Relaxed structures from a DFT study of these cases:
- a 2-atom Re cluster on α-cristobalite SiO2(101) with 2.4 OSiMe3 and 2.4 OH per nm²
- a single Re adatom on α-cristobalite SiO2(101) with 2.4 OSiMe3 and 2.4 OH per nm²
- a 3-atom Re cluster on α-cristobalite SiO2(101) with 2.4 OSiMe3 and 2.4 OH per nm²
- a 4-atom Re cluster on α-cristobalite SiO2(101) with 2.4 OSiMe3 and 2.4 OH per nm²
- a 5-atom Re cluster on α-cristobalite SiO2(101) with 2.4 OSiMe3 and 2.4 OH per nm²
- a 6-atom Re cluster on α-cristobalite SiO2(101) with 2.4 OSiMe3 and 2.4 OH per nm²

They can include metastable forms and reference structures, such as a clean host or a free molecule. Learned potentials proposed many of the starting structures, and made any amorphous part.

A slab (C12H48O64Re5Si36, net moment 3 μB), relaxed in r2SCAN+rVV10 with the first 40 atoms held:
165
Lattice="12.8567 0 0 -2.0524 12.6918 0 0 0 30.6" pbc="T T F"
H 7.08 2.814 2
H 3.353 5.987 2
H -0.375 9.16 2
H 8.755 12.333 2
H 1.73 0.184 2.474
H 10.859 3.357 2.474
H 7.132 6.53 2.474
H 3.405 9.703 2.474
O 5.86 1.102 3.332
O 2.133 4.275 3.332
O 11.262 7.448 3.332
O 7.535 10.621 3.332
Si 6.589 2.542 3.355
Si 2.862 5.715 3.355
Si -0.866 8.888 3.355
Si 8.264 12.061 3.355
Si 2.254 0.294 3.843
O 9.266 0.518 3.774
Si 11.383 3.467 3.843
O 5.539 3.691 3.774
Si 7.656 6.64 3.843
O 1.812 6.864 3.774
Si 3.929 9.813 3.843
O 10.942 10.037 3.774
O 0 2.816 3.898
O 9.129 5.989 3.898
O 5.402 9.162 3.898
O 1.675 12.335 3.898
Si 5.232 0.017 4.345
O 2.383 1.84 4.29
Si 1.505 3.19 4.345
O 11.512 5.013 4.29
Si 10.634 6.363 4.345
O 7.785 8.186 4.29
Si 6.907 9.536 4.345
O 4.058 11.358 4.29
O 7.806 2.577 4.414
O 4.078 5.75 4.414
O 0.351 8.923 4.414
O 9.48 12.096 4.414
Si 9.104 1.729 4.827
Si 5.374 4.891 4.847
Si 1.647 8.062 4.846
O 10.414 2.671 4.863
O 6.68 5.844 4.864
O 2.952 9.016 4.869
Si 10.779 11.236 4.855
O -0.77 12.185 4.864
O 5.289 0.618 5.844
O 1.627 3.807 5.83
O 10.676 7 5.833
O 6.852 10.135 5.857
O 8.87 1.162 6.307
O 5.162 4.29 6.328
O 1.421 7.463 6.327
O 10.594 10.662 6.358
O 0.523 1.859 7.178
O 9.472 5.114 7.162
Si 4.85 0.225 7.342
Si 1.136 3.349 7.293
Si 10.188 6.557 7.306
O 2.138 11.431 7.304
O 5.782 8.283 7.382
Si 6.441 9.757 7.382
O 11.095 0.665 7.62
Si 9.599 1.242 7.737
O -0.023 4.377 7.742
O 7.31 3.74 7.771
Si 5.813 4.346 7.806
O 3.566 6.885 7.765
Si 2.066 7.467 7.807
O -0.127 10.177 7.85
O 3.723 1.257 7.855
O 9.123 7.618 7.887
Si -1.649 10.722 7.856
O 5.391 10.801 8.038
Si 12.555 0.956 8.244
O 9.67 2.754 8.321
Si 8.804 4.117 8.252
O 5.912 5.866 8.345
O 11.438 6.507 8.324
O 7.773 9.83 8.29
Si 1.396 10.407 8.296
O 6.098 0.291 8.356
O 2.328 3.405 8.379
Si 5.033 7.23 8.364
O 2.143 8.991 8.368
O -1.605 12.23 8.434
O 8.742 0.314 8.71
O 4.911 3.449 8.791
Si -0.158 5.606 8.779
O 1.161 6.545 8.77
O 10.332 9.782 8.832
Si 3.595 2.517 8.869
Si 8.969 8.909 8.85
Si 5.331 12.164 8.915
O 12.495 1.665 9.695
O 8.852 4.796 9.729
H 12.203 2.581 9.768
H 8.376 5.625 9.846
O 1.511 11.007 9.845
O 4.979 7.796 9.868
H 1.25 11.918 10.042
H 7.454 2.403 10.157
O -0.37 4.935 10.229
H 4.151 8.023 10.349
O 8.606 8.396 10.33
O 3.403 1.932 10.351
O 5.243 11.985 10.513
H 10.035 1.2 10.846
H 10.527 7.263 10.891
H -0.651 7.847 10.907
H 5.945 1.983 10.95
C 7.02 2.072 11.101
H 3.25 4.921 11.061
H 6.254 10.136 11.373
H 4.844 4.331 11.521
C 11.458 7.261 11.453
Si 7.774 0.458 11.641
H 0.751 2.99 11.617
C 9.632 0.615 11.672
Si -0.762 5.554 11.724
Re 2.096 9.868 11.683
H 9.612 10.867 11.689
H 8.059 12.326 11.651
H 7.203 2.859 11.838
C 3.788 4.327 11.807
H 5.978 8.402 11.807
Si 3.181 2.564 11.89
H 1.51 6.215 11.922
Si 8.32 8.774 11.916
H 10.014 4.277 11.957
H 1.074 1.339 12.12
C 6.528 9.33 12.061
C 1.371 2.38 12.272
H 11.324 7.773 12.406
C 10.936 4.36 12.537
H 7.729 6.456 12.482
C 9.497 10.104 12.462
H 9.933 1.099 12.606
H 11.389 3.368 12.6
C 0.825 5.777 12.702
Re 4.127 9.311 12.674
H 10.492 9.703 12.666
H 3.709 4.849 12.764
C 8.373 7.219 12.931
H 4.026 0.498 12.97
H 9.369 6.798 13.048
C 4.138 1.577 13.128
H 5.2 1.812 13.131
H 1.29 4.889 13.121
Re 2.06 7.821 13.099
H 6.382 9.622 13.118
H 1.154 2.639 13.311
C 5.19 12.648 13.343
H 9.142 10.599 13.369
H 4.172 12.258 13.399
H 0.524 6.479 13.53
H 10.682 4.676 13.551
Re 1.129 9.958 13.761
H 5.852 11.882 13.753
H 7.973 7.424 13.928
H 7.321 0.827 14.003
H 3.752 1.794 14.129
Re 3.128 9.351 14.736

A slab (C12H48O64Re5Si36, net moment 3 μB), relaxed in r2SCAN+rVV10 with the first 40 atoms held:
165
Lattice="12.8567 0 0 -2.0524 12.6918 0 0 0 30.6" pbc="T T F"
H 7.08 2.814 2
H 3.353 5.987 2
H -0.375 9.16 2
H 8.755 12.333 2
H 1.73 0.184 2.474
H 10.859 3.357 2.474
H 7.132 6.53 2.474
H 3.405 9.703 2.474
O 5.86 1.102 3.332
O 2.133 4.275 3.332
O 11.262 7.448 3.332
O 7.535 10.621 3.332
Si 6.589 2.542 3.355
Si 2.862 5.715 3.355
Si -0.866 8.888 3.355
Si 8.264 12.061 3.355
Si 2.254 0.294 3.843
O 9.266 0.518 3.774
Si 11.383 3.467 3.843
O 5.539 3.691 3.774
Si 7.656 6.64 3.843
O 1.812 6.864 3.774
Si 3.929 9.813 3.843
O 10.942 10.037 3.774
O 0 2.816 3.898
O 9.129 5.989 3.898
O 5.402 9.162 3.898
O 1.675 12.335 3.898
Si 5.232 0.017 4.345
O 2.383 1.84 4.29
Si 1.505 3.19 4.345
O 11.512 5.013 4.29
Si 10.634 6.363 4.345
O 7.785 8.186 4.29
Si 6.907 9.536 4.345
O 4.058 11.358 4.29
O 7.806 2.577 4.414
O 4.078 5.75 4.414
O 0.351 8.923 4.414
O 9.48 12.096 4.414
Si 9.104 1.722 4.837
Si 5.377 4.893 4.845
Si 1.648 8.068 4.839
O 10.41 2.672 4.866
O 6.682 5.846 4.866
O 2.957 9.016 4.866
Si 10.778 11.235 4.856
O -0.774 12.19 4.865
O 5.27 0.621 5.843
O 1.516 3.802 5.849
O 10.681 7.006 5.826
O 6.934 10.158 5.843
O 8.89 1.124 6.314
O 5.181 4.3 6.332
O 1.432 7.475 6.32
O 10.59 10.642 6.348
O 9.616 5.065 7.2
O 5.847 8.24 7.238
Si 4.827 0.195 7.336
O 0.499 1.888 7.317
Si 10.25 6.55 7.311
Si 6.489 9.72 7.332
O 2.098 11.42 7.28
Si 1.12 3.378 7.36
O 11.101 0.583 7.671
O 7.381 3.771 7.72
O 3.629 6.914 7.682
Si 9.603 1.165 7.758
Si 5.875 4.339 7.79
Si 2.136 7.52 7.769
O -0.122 10.087 7.818
Si -1.628 10.668 7.838
O 3.736 1.25 7.883
O 9.128 7.56 7.886
O 5.388 10.738 7.934
O 0.016 4.384 7.984
Si 8.88 4.071 8.248
O 6.107 0.249 8.317
Si 12.557 0.887 8.314
O 9.687 2.676 8.337
O 2.418 3.462 8.318
O 11.525 6.6 8.292
Si 5.102 7.231 8.262
O 2.226 9.029 8.348
O 7.748 9.748 8.338
Si 1.38 10.411 8.33
O 5.938 5.853 8.371
O -1.554 12.178 8.418
O 8.724 0.247 8.741
Si 3.645 2.547 8.839
O 5.008 3.415 8.783
O 1.271 6.602 8.762
O 10.321 9.748 8.807
Si 5.31 12.074 8.849
Si -0.09 5.739 8.868
Si 8.982 8.848 8.859
O 8.913 4.701 9.742
O 12.466 1.492 9.814
O 5.062 7.843 9.767
O 1.435 10.995 9.838
H 12.085 2.365 9.94
H 8.47 5.544 9.877
H 4.633 8.695 9.896
H 0.815 11.674 10.118
O 8.697 8.314 10.347
O 3.405 2.068 10.355
O -0.308 5.403 10.425
H -0.064 8.481 10.393
O 5.135 11.693 10.4
H 7.654 2.125 10.622
H 11.11 8.179 10.813
H 5.957 1.749 10.919
H 3.895 5.071 11.129
C -0.727 8.133 11.19
H 9.873 0.339 11.344
C 6.959 1.692 11.347
H 6.766 6.016 11.293
H 6.399 9.903 11.329
H 0.934 3.676 11.439
H 2.222 6.876 11.544
H 5.275 4.097 11.643
Si -0.205 6.437 11.742
Si 3.21 2.79 11.832
Si 8.003 8.076 11.822
Si 5.407 12.634 11.757
C 4.235 4.341 11.87
H 8.336 5.585 12.01
C 7.513 6.3 12.041
H -0.625 8.852 12.014
H 0.916 2.032 12.111
C 6.529 9.161 12.117
H 6.994 2.329 12.236
C 1.406 3.01 12.162
H 5.619 8.563 12.164
C 7.221 12.673 12.185
C 1.546 6.586 12.352
H 7.636 11.718 12.509
H 10.534 5.574 12.712
H 3.397 0.593 12.782
H 4.203 4.826 12.848
H 1.927 5.677 12.814
H 9.585 9.593 12.845
H 3.342 11.749 12.799
H 9.418 0.692 13.011
C 11.571 5.664 13.045
H 7.028 6.201 13.016
H 4.936 1.462 13.146
C 3.855 1.571 13.109
H 1.574 7.387 13.1
H 10.165 7.878 13.065
C 9.301 8.547 13.103
H 6.636 9.693 13.064
C 4.382 11.876 13.111
H 1.238 3.409 13.166
H 11.927 4.654 13.267
H 4.759 10.886 13.372
H 11.589 6.233 13.979
H 4.396 12.481 14.022
H 3.484 1.914 14.088
H 8.828 8.509 14.093
Re -1.566 12.168 14.332
Re 11.798 1.13 14.373
Re 11.027 9.851 14.47
Re 0.703 12.422 14.52
Re 0.374 10.183 14.762

A slab (C12H48O64Re5Si36, net moment 1 μB), relaxed in r2SCAN+rVV10 with the first 40 atoms held:
165
Lattice="12.8567 0 0 -2.0524 12.6918 0 0 0 30.6" pbc="T T F"
H 7.08 2.814 2
H 3.353 5.987 2
H -0.375 9.16 2
H 8.755 12.333 2
H 1.73 0.184 2.474
H 10.859 3.357 2.474
H 7.132 6.53 2.474
H 3.405 9.703 2.474
O 5.86 1.102 3.332
O 2.133 4.275 3.332
O 11.262 7.448 3.332
O 7.535 10.621 3.332
Si 6.589 2.542 3.355
Si 2.862 5.715 3.355
Si -0.866 8.888 3.355
Si 8.264 12.061 3.355
Si 2.254 0.294 3.843
O 9.266 0.518 3.774
Si 11.383 3.467 3.843
O 5.539 3.691 3.774
Si 7.656 6.64 3.843
O 1.812 6.864 3.774
Si 3.929 9.813 3.843
O 10.942 10.037 3.774
O 0 2.816 3.898
O 9.129 5.989 3.898
O 5.402 9.162 3.898
O 1.675 12.335 3.898
Si 5.232 0.017 4.345
O 2.383 1.84 4.29
Si 1.505 3.19 4.345
O 11.512 5.013 4.29
Si 10.634 6.363 4.345
O 7.785 8.186 4.29
Si 6.907 9.536 4.345
O 4.058 11.358 4.29
O 7.806 2.577 4.414
O 4.078 5.75 4.414
O 0.351 8.923 4.414
O 9.48 12.096 4.414
Si 9.104 1.722 4.837
Si 5.377 4.893 4.844
Si 1.649 8.069 4.838
O 10.41 2.672 4.866
O 6.682 5.845 4.866
O 2.957 9.016 4.865
Si 10.778 11.235 4.855
O -0.774 12.191 4.865
O 5.275 0.621 5.843
O 10.674 7.007 5.825
O 6.935 10.156 5.844
O 1.514 3.8 5.851
O 8.893 1.122 6.314
O 5.178 4.297 6.33
O 1.436 7.475 6.318
O 10.592 10.643 6.347
O 9.628 5.055 7.202
O 5.875 8.225 7.245
Si 4.845 0.179 7.337
O 0.513 1.874 7.312
Si 10.26 6.541 7.312
Si 6.505 9.71 7.335
O 2.127 11.399 7.264
Si 1.132 3.365 7.363
O 11.109 0.582 7.663
O 7.388 3.763 7.696
O 3.645 6.918 7.667
Si 9.608 1.157 7.758
Si 5.88 4.326 7.784
Si 2.147 7.51 7.764
O -0.107 10.091 7.798
Si -1.616 10.664 7.832
O 3.746 1.218 7.9
O 9.142 7.543 7.908
O 5.402 10.719 7.946
O 0.024 4.355 8.007
Si 8.881 4.062 8.242
O 6.126 0.233 8.316
Si 12.565 0.88 8.309
O 9.687 2.668 8.34
O 2.437 3.441 8.311
O 11.549 6.588 8.274
Si 5.114 7.22 8.262
O 7.774 9.746 8.328
Si 1.395 10.404 8.318
O 5.94 5.836 8.373
O 2.225 9.014 8.356
O -1.55 12.171 8.423
O 8.74 0.231 8.741
O 1.293 6.571 8.745
Si 3.66 2.526 8.842
O 5.025 3.39 8.775
O 10.342 9.737 8.802
Si -0.078 5.725 8.87
Si 9 8.845 8.862
Si 5.326 12.059 8.858
O 8.893 4.691 9.737
O 12.469 1.489 9.808
O 5.068 7.826 9.769
O 1.446 11.005 9.819
H 12.097 2.369 9.921
H 8.463 5.541 9.863
H 4.627 8.67 9.907
H 0.858 11.724 10.067
H -0.041 8.51 10.282
O 3.419 2.061 10.364
O -0.303 5.425 10.432
O 8.709 8.338 10.359
O 5.154 11.68 10.409
H 7.638 2.108 10.638
H 11.156 8.191 10.774
H 5.949 1.718 10.959
H 3.99 5.061 11.104
C -0.666 8.176 11.114
H 2.319 6.843 11.336
H 9.874 0.286 11.37
C 6.957 1.669 11.373
H 0.984 3.762 11.373
H 6.894 5.986 11.43
H 6.387 9.876 11.385
H 5.331 4.053 11.651
Si -0.109 6.508 11.704
Si 3.223 2.814 11.826
Si 5.408 12.611 11.777
C 4.296 4.332 11.859
Si 8.062 8.107 11.853
H -0.551 8.918 11.914
H 8.527 5.64 12.038
H 0.904 2.127 12.053
C 1.42 3.09 12.114
C 7.674 6.313 12.124
C 1.676 6.654 12.199
H 5.654 8.48 12.169
C 6.538 9.118 12.153
C 7.222 12.641 12.219
H 6.998 2.305 12.262
H 7.616 11.679 12.549
H 2.054 5.782 12.731
H 4.265 4.833 12.829
H 9.561 9.732 12.82
H 3.316 11.77 12.804
H 3.355 0.607 12.883
H 10.679 5.739 12.851
H 1.76 7.521 12.869
H 9.432 0.662 13.035
H 10.274 8.053 13.032
C 3.8 1.61 13.148
H 1.238 3.505 13.108
C 11.735 5.836 13.112
H 7.261 6.199 13.131
C 9.369 8.656 13.097
H 6.606 9.626 13.118
C 4.362 11.851 13.111
H 4.875 1.455 13.221
H 4.697 10.84 13.344
H -0.765 4.844 13.4
H -1.037 6.487 13.987
H 4.398 12.428 14.039
H 3.441 2.015 14.116
H 8.909 8.57 14.094
Re -1.882 12.444 14.251
Re 0.139 10.467 14.408
Re 10.675 10.212 14.495
Re 2.372 0.113 14.595
Re 1.502 8.983 15.405

A slab (C12H48O64Re5Si36, net moment 1 μB), relaxed in r2SCAN+rVV10 with the first 40 atoms held:
165
Lattice="12.8567 0 0 -2.0524 12.6918 0 0 0 30.6" pbc="T T F"
H 7.08 2.814 2
H 3.353 5.987 2
H -0.375 9.16 2
H 8.755 12.333 2
H 1.73 0.184 2.474
H 10.859 3.357 2.474
H 7.132 6.53 2.474
H 3.405 9.703 2.474
O 5.86 1.102 3.332
O 2.133 4.275 3.332
O 11.262 7.448 3.332
O 7.535 10.621 3.332
Si 6.589 2.542 3.355
Si 2.862 5.715 3.355
Si -0.866 8.888 3.355
Si 8.264 12.061 3.355
Si 2.254 0.294 3.843
O 9.266 0.518 3.774
Si 11.383 3.467 3.843
O 5.539 3.691 3.774
Si 7.656 6.64 3.843
O 1.812 6.864 3.774
Si 3.929 9.813 3.843
O 10.942 10.037 3.774
O 0 2.816 3.898
O 9.129 5.989 3.898
O 5.402 9.162 3.898
O 1.675 12.335 3.898
Si 5.232 0.017 4.345
O 2.383 1.84 4.29
Si 1.505 3.19 4.345
O 11.512 5.013 4.29
Si 10.634 6.363 4.345
O 7.785 8.186 4.29
Si 6.907 9.536 4.345
O 4.058 11.358 4.29
O 7.806 2.577 4.414
O 4.078 5.75 4.414
O 0.351 8.923 4.414
O 9.48 12.096 4.414
Si 9.104 1.722 4.839
Si 5.377 4.892 4.849
Si 1.649 8.07 4.838
O 10.413 2.667 4.867
O 6.682 5.844 4.865
O 2.957 9.017 4.865
Si 10.778 11.233 4.852
O -0.778 12.195 4.868
O 1.503 3.828 5.836
O 10.685 7.012 5.82
O 6.965 10.152 5.844
O 5.25 0.604 5.852
O 8.891 1.129 6.323
O 5.182 4.302 6.338
O 1.421 7.486 6.317
O 10.584 10.634 6.339
O 9.552 5.077 7.15
O 5.754 8.289 7.209
O 0.463 1.92 7.268
Si 1.082 3.426 7.341
Si 10.188 6.562 7.286
Si 6.461 9.738 7.323
Si 4.783 0.234 7.357
O 2.034 11.468 7.352
O 3.578 6.916 7.727
O 11.062 0.626 7.75
Si 9.554 1.207 7.789
O 7.339 3.788 7.797
Si 5.839 4.381 7.815
Si 2.096 7.551 7.779
O 9.048 7.574 7.811
Si -1.665 10.616 7.839
O 3.724 1.34 7.86
O -0.042 4.417 7.949
O -0.155 10.062 7.868
O 5.382 10.816 7.852
Si 12.566 0.885 8.233
O 6.063 0.286 8.344
O 9.662 2.719 8.343
O 2.357 3.51 8.314
Si 8.854 4.116 8.254
O 5.92 5.91 8.346
O 11.431 6.604 8.311
Si 5.058 7.274 8.262
O 2.206 9.061 8.349
O 7.671 9.721 8.391
Si 1.336 10.436 8.396
O -1.599 12.155 8.394
O 1.185 6.653 8.749
O 8.669 0.309 8.784
O 4.94 3.504 8.821
O 10.263 9.7 8.776
Si 5.273 12.097 8.831
Si 3.591 2.61 8.852
Si -0.157 5.763 8.855
Si 8.917 8.805 8.865
O 8.974 4.773 9.727
O -0.167 1.425 9.792
O 5.052 7.897 9.76
H 8.573 5.633 9.889
H 4.65 8.76 9.901
O 1.373 11.043 9.886
H 12.189 2.168 10.145
O 3.303 2.125 10.345
O 8.685 8.163 10.316
O -0.342 5.42 10.413
H -0.101 8.527 10.414
H 0.57 11.299 10.399
O 5.092 11.606 10.354
H 7.319 2.006 10.786
H 11.097 8.221 10.899
H 5.628 1.543 10.979
H 6.615 5.949 11.039
C -0.722 8.151 11.232
Re -1.92 12.415 11.234
H 2.242 6.882 11.326
C 6.61 1.501 11.45
H 6.527 9.854 11.418
H 0.98 3.804 11.486
H 9.565 0.262 11.606
H 3.974 4.929 11.552
Si -0.155 6.435 11.733
Si 7.99 7.891 11.805
Si 5.105 12.453 11.782
Si 3.119 2.642 11.907
H 5.302 3.839 11.924
H 8.044 5.368 11.924
C 7.297 6.16 11.866
H -0.497 8.847 12.079
C 1.37 3.129 12.249
C 4.271 4.082 12.177
C 1.632 6.65 12.203
H 5.644 8.526 12.178
C 6.594 9.063 12.164
H 3.741 0.295 12.321
H 0.733 2.238 12.317
H 6.574 2.071 12.38
C 6.865 12.573 12.426
H 3.08 11.27 12.549
H 2.06 5.781 12.699
Re 10.686 10.158 12.689
H 7.157 11.55 12.727
Re 9.281 12.087 12.739
H 10.687 5.459 12.789
H 6.697 6.103 12.781
H 10.278 7.649 12.799
H 1.708 7.499 12.889
Re -0.315 12.056 12.872
C 3.549 1.161 12.982
C 4.061 11.494 12.976
C 11.721 5.635 13.092
C 9.306 8.021 13.118
H 6.749 9.522 13.144
H 1.319 3.639 13.216
H 4.244 4.421 13.217
H 4.541 10.541 13.204
H 8.958 0.561 13.284
H -0.697 4.662 13.324
H 4.433 1.262 13.613
H 9.342 9.057 13.606
H 2.702 0.987 13.709
H 3.911 12.025 13.918
H 11.717 6.232 14.007
H 9.053 7.411 13.992
Re 10.93 11.689 14.442

A slab (C12H48O64Re5Si36, net moment 1 μB), relaxed in r2SCAN+rVV10 with the first 40 atoms held:
165
Lattice="12.8567 0 0 -2.0524 12.6918 0 0 0 30.6" pbc="T T F"
H 7.08 2.814 2
H 3.353 5.987 2
H -0.375 9.16 2
H 8.755 12.333 2
H 1.73 0.184 2.474
H 10.859 3.357 2.474
H 7.132 6.53 2.474
H 3.405 9.703 2.474
O 5.86 1.102 3.332
O 2.133 4.275 3.332
O 11.262 7.448 3.332
O 7.535 10.621 3.332
Si 6.589 2.542 3.355
Si 2.862 5.715 3.355
Si -0.866 8.888 3.355
Si 8.264 12.061 3.355
Si 2.254 0.294 3.843
O 9.266 0.518 3.774
Si 11.383 3.467 3.843
O 5.539 3.691 3.774
Si 7.656 6.64 3.843
O 1.812 6.864 3.774
Si 3.929 9.813 3.843
O 10.942 10.037 3.774
O 0 2.816 3.898
O 9.129 5.989 3.898
O 5.402 9.162 3.898
O 1.675 12.335 3.898
Si 5.232 0.017 4.345
O 2.383 1.84 4.29
Si 1.505 3.19 4.345
O 11.512 5.013 4.29
Si 10.634 6.363 4.345
O 7.785 8.186 4.29
Si 6.907 9.536 4.345
O 4.058 11.358 4.29
O 7.806 2.577 4.414
O 4.078 5.75 4.414
O 0.351 8.923 4.414
O 9.48 12.096 4.414
Si 9.109 1.727 4.826
Si 5.375 4.891 4.847
Si 1.651 8.064 4.842
Si 10.77 11.237 4.844
O 10.413 2.675 4.863
O 6.681 5.843 4.865
O 2.951 9.025 4.867
O -0.77 12.177 4.868
O 1.565 3.798 5.844
O 10.679 7.02 5.822
O 5.313 0.59 5.865
O 6.885 10.127 5.864
O 8.925 1.121 6.297
O 5.159 4.279 6.324
O 1.473 7.448 6.319
O 10.479 10.665 6.326
O 9.53 5.07 7.092
O 0.568 1.8 7.214
O 2.139 11.373 7.249
Si 1.151 3.306 7.325
Si 10.226 6.518 7.289
Si 4.876 0.152 7.359
O 5.86 8.229 7.351
Si 6.506 9.706 7.387
O -0.168 10.074 7.544
O 11.135 0.604 7.708
Si 9.638 1.203 7.736
O 7.354 3.707 7.699
Si 5.858 4.31 7.781
O 3.625 6.936 7.828
Si 2.104 7.451 7.805
Si -1.666 10.649 7.77
O 3.755 1.175 7.907
O -0.012 4.256 7.915
O 9.142 7.534 7.921
Si 1.29 10.349 8.145
O 5.449 10.729 8.067
Si 8.851 4.082 8.183
Si 12.623 0.875 8.278
O 9.72 2.724 8.281
O 2.411 3.374 8.332
O 11.495 6.464 8.272
O 7.825 9.761 8.319
O 6.09 0.157 8.423
O 5.945 5.815 8.354
Si 5.121 7.216 8.386
O 2.075 8.976 8.382
O -1.532 12.137 8.407
O 8.733 0.303 8.692
O 1.22 6.476 8.717
O 5 3.375 8.777
Si -0.128 5.586 8.835
O 10.389 9.705 8.794
Si 3.656 2.484 8.858
Si 9.023 8.837 8.875
Si 5.373 12.085 8.949
O 8.894 4.772 9.649
O 1.092 10.984 9.671
O -0.211 1.537 9.757
H 8.4 5.588 9.772
H 0.634 11.828 9.787
H 12.371 2.454 9.87
O 5.191 7.773 9.887
H -0.238 8.205 10.26
H 8.382 11.993 10.327
O 3.436 1.982 10.367
H 7.382 2.101 10.372
O -0.328 5.157 10.366
H 4.451 8.147 10.434
O 8.736 8.365 10.377
O 5.405 11.901 10.56
H 9.033 2.476 10.841
H 11.041 7.69 10.858
H 2.324 6.024 11.082
C -0.767 7.814 11.133
C 8.125 1.965 11.163
H 4.233 4.831 11.353
H 6.459 9.74 11.357
Re 2.201 10.214 11.378
C 8.151 12.294 11.35
H 7.012 6.026 11.542
Si 8.432 0.162 11.567
H 10.901 0.398 11.622
Si -0.025 6.19 11.682
H 1.158 3.49 11.763
H 5.557 3.753 11.806
Si 3.423 2.553 11.922
Si 8.251 8.124 11.931
H -0.689 8.579 11.908
H 7.76 2.494 12.048
C 4.528 4.039 12.043
H 8.685 5.664 12.02
C 1.787 6.283 12.003
H 8.363 11.446 12.008
C 7.841 6.334 12.189
C 6.661 9.101 12.224
H 1.133 1.817 12.334
H 5.9 8.281 12.313
H 5.069 0.836 12.434
C 1.656 2.774 12.419
Re 2.401 8.251 12.606
Re 4.354 9.606 12.717
H 2.079 5.572 12.785
H 10.811 5.487 12.941
H 9.927 9.703 12.85
H 3.367 0.399 13.031
C 4.169 1.18 12.986
H 4.515 4.468 13.049
C 11.887 5.49 13.127
C 9.521 8.73 13.138
H 7.506 6.194 13.221
H 10.358 8.041 13.24
H 6.771 9.676 13.152
Re 2.653 11.466 13.219
H -0.663 4.463 13.336
C 8.058 0 13.383
H 1.559 3.132 13.447
H 7.09 0.416 13.668
H 6.052 11.692 13.816
H 8.828 0.612 13.874
H 4.431 1.538 13.984
H -0.781 6.084 14.024
H 9.056 8.837 14.122
H 1.517 8.393 14.269
Re 2.889 9.593 14.565
